DFT results

At the DFT-r2SCAN level, an O atom (bonded to 1 Ga and 3 Zn; 3.65 Å from the defect) at interstitial H (charge -1; as a hydroxyl; nearest metals Ga at 2.6 Å, Zn at 2.6 Å, Zn at 2.7 Å, In at 3.0 Å and Ga at 3.2 Å) in InGaZnO4 in the amorphous state (remark: such values missed their lab check; a learned potential made the glass; it may ionize in a larger cell; metals trap two of the electrons, and in HSE06 such forms are almost never as stable as charge +1; includes a lasting rearrangement of the glass) shows a C_Q(¹⁷O) of 2.85 MHz and an asymmetry parameter of the nuclear quadrupole interaction of 0.60.